First-principles data

DFT (r2SCAN) gives Sc2(CN2)3 (space group C2/m) a formation energy from the elements of -0.86 eV/atom. DFT (r2SCAN) gives As2EuO4 (space group No. 12) a net magnetic moment μ of 0.00 Bohr magnetons per atom. DFT (LDA) gives Sc$_2$Hf$_5$O$_{13}$ (space group P1, triclinic) (compare: mixture) a calculated E$_g$ (LDA) of 4.23 eV. DFT (PBE) predicts that VAu$_2$ (space group P6/mmm, hexagonal) has a formation energy from the elements of 0.10 eV/atom. r2SCAN+U gives AsBa3F5Mn (space group No. 129) a ρ$_{calc}$ of 5.07 g/cm³ and an energy relative to competing phases of -97 meV per atom. When Th7Ru3 (P63mc) is measured, the formation enthalpy is -505.4 kJ/mol (hexagonal, 298 K). DFT (LDA) gives Th$_7$Ru$_3$ (space group P6$_3$mc, hexagonal) a formation energy from the elements of -0.36 eV/atom. DFT (r2SCAN) predicts that LaNbO$_4$ (space group I4$_1$/amd, tetragonal) has a net magnetic moment μ of 0.00 Bohr magnetons per atom. a learned potential, which relaxed it where DFT didn't predicts that MnAuF6 (space group P2/c) has a MLFF-relaxed volume of 13.21 Å3/atom, a formation energy ΔE$_f$ predicted by a machine-learned interatomic potential (MLIP) for its own relaxed structure of -1.764 eV/atom and an energy above hull after MLIP-only relaxation of 70 meV per atom.